{"compound": "PdSnSb", "space_group": "F4̄3m", "method": "r2SCAN meta-GGA", "volume-normalized absorption cross section of a small nanosphere in water (400–700 nm) [μm²/μm³]": 15, "volume-normalized absorption cross section of a small nanosphere in water (700–1350 nm) [μm²/μm³]": 5.4}
{"compound": "Ta₄Nb₅Pd", "space_group": "P4/mmm", "method": "r2SCAN meta-GGA", "volume-normalized absorption cross section of a small nanosphere in water (400–700 nm) [μm²/μm³]": 15, "volume-normalized absorption cross section of a small nanosphere in water (700–1350 nm) [μm²/μm³]": 3.7}
{"compound": "SrAuIn₄", "space_group": "Cmcm", "method": "r2SCAN meta-GGA", "volume-normalized absorption cross section of a small nanosphere in water (400–700 nm) [μm²/μm³]": 13, "volume-normalized absorption cross section of a small nanosphere in water (700–1350 nm) [μm²/μm³]": 3.1}
{"compound": "Hg₂TeSe", "space_group": "P4̄m2", "method": "r2SCAN+rVV10", "volume-normalized absorption cross section of a small nanosphere in water (400–700 nm) [μm²/μm³]": 12, "volume-normalized absorption cross section of a small nanosphere in water (700–1350 nm) [μm²/μm³]": 3.0}